## barium magnesium hafnium oxide (BaMg2Hf2O7) in I4/mmm
r2SCAN meta-GGA results
calculated least direct gap with spin-orbit coupling: 4.51 eV

## iron iridium germanide (FeIr2Ge4) in C2/m
r2SCAN meta-GGA results
field gradient Vzz (Fe): -4.35 ×10²¹ V/m²
field gradient's asymmetry (Fe): 0.75

## Co3V(PO4)4 in Pm
r²SCAN+U shifted to the HSE06 gap results
refractive index at 589 nm (at 37° from a): 2.16
refractive index at 589 nm (along b): 2.23
refractive index at 589 nm (at 38° from c): 2.34

## Mg2Pd2Al3 in C2/m
r2SCAN meta-GGA results
resistivity times mean free path along worst axis: 23.5 ×10⁻¹⁶ Ω m²

## zinc protactinium plutonium oxide (Zn2PaPuO8) in Cmmm
r2SCAN meta-GGA results
sizes of spin moments (with spin-orbit coupling, Pu): 0.93 μB
net spin moment (with spin-orbit coupling): 0.94 μB per formula unit

## Y4CPS2 in P2/m
r2SCAN meta-GGA results
states at the Fermi level: 0.20 per eV per atom

## intermetallic VRuIrPt in Pmmm
r2SCAN meta-GGA results
mean Bader charge (V): 1.35 e
mean Bader charge (Ru): -0.04 e
mean Bader charge (Ir): -0.58 e
mean Bader charge (Pt): -0.74 e

## intermetallic WFe4Rh in F-43m
r2SCAN meta-GGA results
states at the Fermi level per eV per atom of its element (W 5d): 0.77
states at the Fermi level per eV per atom of its element (Fe 3d): 0.52
states at the Fermi level per eV per atom of its element (Rh 4d): 0.49

## TiTaNi in Fddd
r2SCAN meta-GGA results
nearest neighbours (Ni–Ni): 2.42 Å
nearest neighbours (Ti–Ni): 2.55 Å
nearest neighbours (Ta–Ni): 2.63 Å

## vanadium tungsten phosphide (VWP2) in Pmc21
r2SCAN meta-GGA results
plasma frequency: 2.17 eV
rms Fermi velocity: 2.32 ×10⁵ m/s
resistivity times mean free path: 25.5 ×10⁻¹⁶ Ω m²
lowest plasma frequency: 1.74 eV
highest plasma frequency: 2.58 eV
resistivity times mean free path along best axis: 18.1 ×10⁻¹⁶ Ω m²

## sodium cerium zirconium selenide (Na3Ce2ZrSe6) in C2/m
r²SCAN+rVV10 shifted to the HSE06 gap results
calculated onset above band gap: 0.16 eV
onset of direct absorption at 10 per μm: 1.31 eV
direct absorption at 589 nm: 7.0 per μm
efficiency of an ideal solar cell 0.5 μm thick by direct absorption: 15.1 %

## Sr2Sb2O5 in Pnma
r2SCAN meta-GGA results
nearest neighbours (Sb–O): 1.93 Å
nearest neighbours (Sr–O): 2.51 Å

## silver zinc fluoride (Ag5Zn2F12) in C2/m
r2SCAN meta-GGA results
elastic constant (C11): 88.8 GPa
elastic constant (C12): 54.7 GPa
elastic constant (C13): 29.3 GPa
elastic constant (C22): 108 GPa
elastic constant (C23): 33.5 GPa
elastic constant (C33): 55.7 GPa

## barium strontium platinum germanide (BaSrPtGe) in R3m
r²SCAN+rVV10 results
nearest neighbours (Pt–Ge): 2.55 Å
nearest neighbours (Sr–Ge): 3.21 Å
nearest neighbours (Ba–Pt): 3.32 Å

## intermetallic Hf6VBi2 in P-62m
r2SCAN meta-GGA results
electrons per atom (filled shells, Hf 5d): 3.1
band centre from the Fermi level (filled shells, Hf 5d): -1.91 eV
electrons per atom (filled shells, V 3d): 4.0
band centre from the Fermi level (filled shells, V 3d): -1.63 eV
electrons per atom (filled shells, Bi 6s): 1.5
band centre from the Fermi level (filled shells, Bi 6s): -12.10 eV

## thallium strontium aluminum fluoride (TlSr2Al2F11) in I4/mmm
r2SCAN meta-GGA results
mean electron mass: 1.30 m_e